First-principles data

HSE06 predicts that Cs2SnO2 [P-1] has a theoretical Eg (direct) of 2.307 eV.